Simulation summary

Calculations on AlN$_{3}$PSb$_{3}$ [P3m1] with DFT-r2SCAN yield a crystal density of 5.103 g/cm^3, an average nearest-neighbor distance ⟨d$_{NN}$⟩ of 2.151 angstrom, a unit-cell edge length a of 3.978 angstrom, a lattice parameter c of 11.04 angstrom and a d$_{avg}$ (Sb site to first-shell neighbours) of 2.313 angstrom.
With DFT-r2SCAN, we obtain for Ca3SSrTe3 [Amm2, orthorhombic] a crystal density of 4.134 g/cm^3, an average nearest-neighbor distance ⟨d$_{NN}$⟩ of 3.077 angstrom, a unit-cell edge length a of 4.436 angstrom, a cell parameter along the b axis of 12.66 angstrom, a lattice parameter c of 8.908 angstrom and a mean S–neighbor distance (6 nearest neighbors) of 3.047 angstrom.
With DFT-HSE06, we obtain for Au$_{2}$CdSe$_{3}$SiTe [Cm] a crystal density of 6.943 g/cm^3, an average nearest-neighbor distance ⟨d$_{NN}$⟩ of 2.422 angstrom, a unit-cell edge length a of 9.111 angstrom, a cell parameter along the b axis of 8.321 angstrom, a lattice parameter c of 7.250 angstrom and an angle β between the conventional lattice vectors a and c of 128.5 deg.
With DFT-r2SCAN, we obtain for Cu$_{2}$FeIn$_{4}$ [I4/mmm] (remark: not the ground state) a crystal density of 8.311 g/cm^3, an average nearest-neighbor distance ⟨d$_{NN}$⟩ of 2.727 angstrom, a unit-cell edge length a of 4.494 angstrom, a lattice parameter c of 12.71 angstrom and a ⟨d⟩ from the In site to its 11 NNs of 2.941 angstrom.
Experiment gives CsH2N (P4/nmm) a density of 3.7 g/cm³. With DFT-PBEsol, we obtain for CsH$_{2}$N [P2$_{1}$/m] a crystal density of 3.600 g/cm^3, an average nearest-neighbor distance ⟨d$_{NN}$⟩ of 1.540 angstrom, a unit-cell edge length a of 5.098 angstrom, a cell parameter along the b axis of 4.178 angstrom, a lattice parameter c of 6.602 angstrom and an angle β between the conventional lattice vectors a and c of 102.3 deg.
Calculations on AsBa$_{4}$BiO$_{8}$ [Cmmm] with DFT-r2SCAN yield a crystal density of 6.811 g/cm^3, an average nearest-neighbor distance ⟨d$_{NN}$⟩ of 2.197 angstrom, a unit-cell edge length a of 5.858 angstrom, a cell parameter along the b axis of 13.50 angstrom, a lattice parameter c of 5.925 angstrom and a ⟨d⟩ from the As site to its 6 NNs of 1.874 angstrom.
Experiment gives As2O3 (cubic, Fd-3m) a density of 3.874 g/cm³. With DFT-r2SCAN, we obtain for As2O3 [P31c] a crystal density of 4.256 g/cm^3, an average nearest-neighbor distance ⟨d$_{NN}$⟩ of 1.798 angstrom, a unit-cell edge length a of 7.963 angstrom, a lattice parameter c of 5.623 angstrom and a d$_{avg}$ (As site to first-shell neighbours) of 2.171 angstrom.
Calculations on Cd3SeS2 [Cmc21] with DFT-r2SCAN yield a crystal density of 5.016 g/cm^3, an average nearest-neighbor distance ⟨d$_{NN}$⟩ of 2.564 angstrom, a unit-cell edge length a of 12.67 angstrom, a cell parameter along the b axis of 7.310 angstrom, a lattice parameter c of 6.867 angstrom and a mean S–neighbor distance (4 nearest neighbors) of 2.548 angstrom.
With DFT-r2SCAN, we obtain for RuRh4Ga5 [P4/mmm] a crystal density of 10.59 g/cm^3, an average nearest-neighbor distance ⟨d$_{NN}$⟩ of 2.578 angstrom, a unit-cell edge length a of 3.006 angstrom, a lattice parameter c of 14.96 angstrom and a d$_{avg}$ (Ga site to first-shell neighbours) of 2.689 angstrom.
With DFT-r2SCAN, we obtain for Ag$_{2}$AlCu [Pmmm] a crystal density of 8.370 g/cm^3, an average nearest-neighbor distance ⟨d$_{NN}$⟩ of 2.737 angstrom, a unit-cell edge length a of 2.909 angstrom, a cell parameter along the b axis of 3.686 angstrom, a lattice parameter c of 5.667 angstrom and a ⟨d⟩ from the Ag site to its 12 NNs of 2.785 angstrom.
Calculations on Mn$_{2}$W [Fd$\bar{3}$m] with DFT-r2SCAN yield a crystal density of 13.39 g/cm^3, an average nearest-neighbor distance ⟨d$_{NN}$⟩ of 2.479 angstrom, a unit-cell edge length a of 6.629 angstrom and a ⟨d⟩ from the Mn site to its 6 NNs of 2.344 angstrom.
Calculations on BiGe$_{2}$Hg$_{2}$P$_{3}$ [C2] with DFT-PBEsol yield a crystal density of 7.137 g/cm^3, an average nearest-neighbor distance ⟨d$_{NN}$⟩ of 2.441 angstrom, a unit-cell edge length a of 12.70 angstrom, a cell parameter along the b axis of 5.836 angstrom, a lattice parameter c of 5.969 angstrom and an angle β between the conventional lattice vectors a and c of 116.8 deg.
Calculations on Sr6Cu2AuBi3 [Immm] with DFT-r2SCAN yield a crystal density of 6.514 g/cm^3, an average nearest-neighbor distance ⟨d$_{NN}$⟩ of 3.432 angstrom, a unit-cell edge length a of 5.617 angstrom, a cell parameter along the b axis of 7.947 angstrom, a lattice parameter c of 16.87 angstrom and a ⟨d⟩ from the Sr site to its 8 NNs of 3.441 angstrom.
Calculations on CdAlGaSe3Te [P1] with DFT-r2SCAN yield a crystal density of 4.883 g/cm^3, an average nearest-neighbor distance ⟨d$_{NN}$⟩ of 2.476 angstrom, a unit-cell edge length a of 5.891 angstrom, a cell parameter along the b axis of 5.980 angstrom, a lattice parameter c of 6.849 angstrom and a mean Ga–neighbor distance (4 nearest neighbors) of 2.477 angstrom.
With DFT-PBEsol, we obtain for As$_{2}$Cs$_{2}$SSe$_{4}$Te [P1] a crystal density of 4.380 g/cm^3, an average nearest-neighbor distance ⟨d$_{NN}$⟩ of 2.627 angstrom, a unit-cell edge length a of 6.723 angstrom, a cell parameter along the b axis of 7.593 angstrom, a lattice parameter c of 7.863 angstrom and a ⟨d⟩ from the As site to its 5 NNs of 2.584 angstrom.
With DFT-r2SCAN, we obtain for AuCsF$_{4}$Rb$_{2}$ [Imm2] a crystal density of 5.445 g/cm^3, an average nearest-neighbor distance ⟨d$_{NN}$⟩ of 2.542 angstrom, a unit-cell edge length a of 3.833 angstrom, a cell parameter along the b axis of 6.785 angstrom, a lattice parameter c of 13.53 angstrom and a ⟨d⟩ from the Au site to its 4 NNs of 2.343 angstrom.